First-principles data

W3C (tungsten carbide) [Pnma], biaxially strained by -0.8% in the (010) plane; DFT (LDA); N(E) within ~0.4 eV of E_F: 0.432 states/eV per atom; strain energy: 3.200 meV/atom; mean in-plane normal stress in the tension-positive convention: -5.079 GPa